First-principles data

wurtzite aluminum nitride, boron replacing aluminum adjacent to sulfur replacing nitrogen, charge 0, spin 1/2, about Cs symmetry, nucleus: Al with 4 N at 1.88 to 1.92 Å, 2.49 Å from the atom with the most spin, mean of 2 alike
functional: DD-PBE0 on HSE06 geometries
remark: this charge is never the stable one
quadrupole coupling constant CQ(²⁷Al): -1.87 MHz
Voronoi atomic spin population ρ: 0.064 electrons

alpha-alumina, interstitial iridium, charge +2, spin 1/2, about Ci symmetry, nucleus: Al with 6 O at 1.82 to 2.08 Å, 2.87 Å from the atom with the most spin, mean of 2 alike
functional: HSE06
quadrupole coupling constant CQ(²⁷Al): -2.41 MHz
asymmetry parameter η: 0.64
Voronoi atomic spin population ρ: -0.002 electrons
site-projected net spin of p character (PAW sphere): -0.001 electrons